Simulation summary

[r²SCAN] an interstitial O2 molecule in amorphous In-Ga-Zn oxide (In:Ga:Zn = 4:1:1), charge -2, as a peroxide ion, with O bonded to Zn at 2.13 Å, In at 2.29 Å, In at 2.39 Å, and O bonded to Ga at 1.89 Å, In at 2.29 Å (remark: a learned potential made the glass): r(O–O) = 1.490 Å, highest harmonic vibrational frequency of the defect atoms (host fixed) = 884 cm⁻¹, average Bader charge of those O atoms = -0.72 e
[r²SCAN] interstitial O2 molecule in amorphous In-Ga-Zn oxide (In:Ga:Zn = 1:3:2), net charge 0, triplet molecular O2, not bound to a metal through either O (remark: a learned potential made the glass): r(O–O) = 1.209 Å, highest harmonic vibrational frequency of the defect atoms (host fixed) = 1549 cm⁻¹, average Bader charge of those O atoms = -0.07 e
[r²SCAN] interstitial O in amorphous InGaZnO4 (cooled at 270 K/ps), charge 0, as a peroxide ion, with O bonded to In at 2.16 Å, In at 2.19 Å, Zn at 2.37 Å, and O bonded to Zn at 1.96 Å, Zn at 2.06 Å (remark: a learned potential made the glass): r(O–O) = 1.474 Å, highest harmonic vibrational frequency of the defect atoms (host fixed) = 878 cm⁻¹, average Bader charge of those O atoms = -0.71 e
[r²SCAN] interstitial O2 molecule in amorphous In-Ga-Zn oxide (In:Ga:Zn = 1:2:1), charge -2, as a peroxide ion, with O bonded to Zn at 2.10 Å, Ga at 2.11 Å, In at 2.17 Å, and O bonded to In at 2.13 Å, In at 2.26 Å (remark: a learned potential made the glass): r(O–O) = 1.503 Å, highest harmonic vibrational frequency of the defect atoms (host fixed) = 881 cm⁻¹, average Bader charge of those O atoms = -0.73 e